Formula	Case	Method	Remark	Isotropic HFCC for ¹³C [MHz]	Anisotropic ¹³C HFC A_aniso (A∥ = A_iso + 2A_aniso) [MHz]
4H-SiC	Be substituting for Si neighboring P substituting for C, 4H polytype, charge 0, spin 1/2, on the hexagonal site of Si and the quasi-cubic site of C, about C1 symmetry, nucleus: C with 1 Be at 1.85 Å and 3 Si at 1.86 to 1.88 Å, 2.91 Å from the atom with the most spin	r2SCAN on HSE06 geometries	in a test radical the isotropic part was over 25% off the all-electron value	39.8	16.7